r²SCAN+rVV10 with HSE06 band edges gives the GeBi2Te4/HfSe2 vdW heterojunction (remark: this method failed a lab check: barrier for holes) a valence band offset Ev(HfSe2) − Ev(GeBi2Te4) of -0.498 eV. r²SCAN+rVV10 with HSE06 band edges gives PtSe2 on Bi2Te2Se (remark: this method failed a lab check: barrier for holes) a valence band offset Ev(Bi2Te2Se) − Ev(PtSe2) of 0.199 eV. r²SCAN+rVV10 with HSE06 band edges gives the Bi2Te2S/MoSi2N4 vdW heterojunction (remark: this method failed a lab check: barrier for holes) a valence band offset Ev(MoSi2N4) − Ev(Bi2Te2S) of -0.418 eV.